Simulation summary

MgLa₂GeO₆ (R3̄) (biaxial ε_∥ = -1%, (0001) plane) was studied in TASK (remark: doubtful), where its hole effective mass (harmonic mean over directions) equals 1.740 mₑ.